Calculated properties

DFT-r2SCAN predicts that LaYH4 (space group I41/amd) has a cell volume per atom of 13.4 A^3/atom.

DFT-r2SCAN predicts that CuPt₂ScO₆ (space group Cmmm) (remark: the magnetic order is undecided) has a largest local moment of 0.49 Bohr magnetons, a spontaneous magnetization of 0.00 T, an unsigned degree of spin polarisation at EF of 0.00 % and an E(lowest non-FM order) − E(FM) of -2 meV per magnetic atom.

DFT-r2SCAN gives AuBO₂ (space group P2₁) a density of 9.34 g/cm^3, an energy above the convex hull of competing phases of 46 meV per atom, a cohesive energy per atom of 5.40 eV atom⁻¹ and a N(EF) of 0.10 per eV per atom.

DFT-r2SCAN predicts that AcThFe₄Ge₄ (space group C2/m) has a magnetic moment per atom of 0.00 μ_B/atom.

DFT-HSE06 predicts that MgMn₂Te₃ (space group Cmc2₁) has a calculated electronic band gap of 3.22 eV.

r2SCAN+U gives Fe₂RuO₆ (space group P4₂/mnm) a shear modulus of 79 GPa and a Young's modulus of 209 GPa.

r2SCAN+rVV10 gives HgBeO₂ (space group P4₂/mmc) a density of 8.42 g/cm^3, an energy above the convex hull of competing phases of 272 meV per atom and a cohesive energy per atom of 4.05 eV atom⁻¹.

DFT-r2SCAN predicts that the (10-11) surface of MnNi2Ga3 (space group P-3m1) (remark: perhaps lowered by a distortion) has a surface energy per unit area of 1.17 J/m^2.

HSE06 fit to orders gives cupric oxide (space group P4₂/mmc) (transition: Néel) a Curie-Weiss temperature from HSE06 energy mapping of -86 K.

DFT-r2SCAN gives LuFeAl₂ (space group Cmcm) a heat of formation of -0.33 eV atom⁻¹.

DFT-r2SCAN gives yttrium platinum borocarbide (space group I4/mmm) a cell volume per atom of 12.8 A^3/atom.

DFT-r2SCAN gives MgAl₃O (space group P4/mmm) a cell volume per atom of 14.4 A^3/atom.